{"formula": "monoclinic Al2Se3 (dialuminum triselenide)", "sg": "Cc", "case": "substitutional As impurity at the Se site (As_Se), Wyck. 4a, frac. coords. 0.16 0.08 0.38", "xc": "r2SCAN+rVV10 with HSE06 band edges", "transition level above valence band (+1/0) [eV]": 0.58, "transition level below conduction band (+1/0) [eV]": 2.38, "transition level above valence band (0/-1) [eV]": 0.97, "transition level below conduction band (0/-1) [eV]": 2.00}
{"formula": "cubic TiFeRuSi", "sg": "F-43m", "case": "substitutional As impurity at the Si site (As_Si)", "xc": "HSE06", "transition level above valence band (+1/0) [eV]": 0.84, "transition level below conduction band (+1/0) [eV]": 0.54}
{"formula": "tetragonal CuMg2GaSe4", "sg": "I-42m", "case": "Se vacancy (V_Se)", "xc": "r2SCAN with HSE06 band edges", "transition level above valence band (+2/0) [eV]": 0.79, "transition level below conduction band (+2/0) [eV]": 1.43}
{"formula": "4H-carborundum", "case": "complex of a substitutional Mg impurity at the Si site and the O interstitial (Mg_Si–O_i)", "xc": "HSE06", "transition level above valence band (+1/0) [eV]": 0.29, "transition level below conduction band (+1/0) [eV]": 2.85, "transition level above valence band (0/-1) [eV]": 0.97, "transition level below conduction band (0/-1) [eV]": 2.17, "transition level above valence band (-1/-2) [eV]": 2.39, "transition level below conduction band (-1/-2) [eV]": 0.75}
{"formula": "bromellite (beryllium monoxide)", "case": "complex of a substitutional F impurity at the O site and the H interstitial (F_O–H_i)", "xc": "r2SCAN", "transition level above valence band (+2/0) [eV]": 3.50, "transition level above valence band (0/-2) [eV]": 7.79}
{"formula": "sapphire (aluminum(III) oxide)", "case": "complex of a substitutional Mg impurity at the Al site and a substitutional Ti impurity at the Al site (Mg_Al–Ti_Al)", "xc": "PBE0", "transition level above valence band (+1/0) [eV]": 0.69, "transition level above valence band (0/-1) [eV]": 4.92, "transition level above valence band (-1/-2) [eV]": 7.19}
{"formula": "orthorhombic Ca2ZnO3", "sg": "Cmc21", "case": "substitutional Al impurity at the Zn site (Al_Zn)", "xc": "r2SCAN with HSE06 band edges", "transition level above valence band (+1/0) [eV]": 4.00, "transition level below conduction band (+1/0) [eV]": 0.07}
{"formula": "hexagonal Dy3AgGeS7", "sg": "P63", "case": "Ge vacancy (V_Ge)", "xc": "r2SCAN with HSE06 band edges", "remark": "further charges may be stable; 4f levels left out", "transition level above valence band (+2/0) [eV]": 1.11, "transition level below conduction band (+2/0) [eV]": 1.81, "transition level above valence band (0/-2) [eV]": 1.32, "transition level below conduction band (0/-2) [eV]": 1.60, "transition level above valence band (-2/-4) [eV]": 1.68, "transition level below conduction band (-2/-4) [eV]": 1.24}
{"formula": "monoclinic CsGaSe3", "sg": "P21/c", "case": "H interstitial (H_i)", "xc": "DD-RSH-CAM", "remark": "further charges may be stable", "transition level above valence band (+1/-1) [eV]": 1.48, "transition level below conduction band (+1/-1) [eV]": 2.07}
{"formula": "tetragonal LaAgOTe", "sg": "P4/nmm", "case": "Ag vacancy (V_Ag)", "xc": "HSE06", "transition level above valence band (0/-1) [eV]": 0.03, "transition level below conduction band (0/-1) [eV]": 2.37}
{"formula": "Al4SnO7", "sg": "Pmn21", "case": "Si on Al's site, site 4b at 0.12 0.17 0", "xc": "r2SCAN with HSE06 band edges", "transition level above valence band (+1/0) [eV]": 3.85, "transition level below conduction band (+1/0) [eV]": 0.82}
{"formula": "tetragonal ordered Cd0.5Zn0.5Se", "sg": "P-4m2", "case": "Se interstitial (Se_i)", "xc": "HSE06", "transition level above valence band (+1/0) [eV]": 0.31, "transition level below conduction band (+1/0) [eV]": 1.53}